Simulation summary

Ag4AuNiSn2 (space group P-4m2) / DFT (PBEsol) (remark: doubtful) / electronic density of states at the Fermi level N(EF) 0.360 states/eV per atom
TaS2, free-standing 2D crystal, -0.8% biaxial strain in its plane / r2SCAN meta-GGA / theoretical E_gap 0.00 eV